Calculated properties

Within HISS+SOC, the (010) face of YScTe3 in P2_1/m (thickness t = 8.4 Å) (remark: doubtful: it includes the strain energy of another functional's geometry) is found to have a surface energy of 0.55 J/m2.